Computed values

1. Si substituting for Al at the 180° domain wall on (10-10) in wurtzite AlN, inversion boundary IDB* with zigzag structure, defect with q = +1, periodic wall area 185 Å² per defect, wall moved without bending: PBEsol on r2SCAN+rVV10 geometries (remark: not checked against measurements; uncorrected for its images' field, which can attract the wall) energy barrier for the domain wall to step through the defect in the easier direction 5.648 eV, activation energy for the domain wall to step through the defect (harder direction) 5.785 eV, maximum cumulative energy rise as the domain wall passes the defect, easier direction 5.691 eV, overall activation energy for the domain wall to cross the defect, harder direction 5.785 eV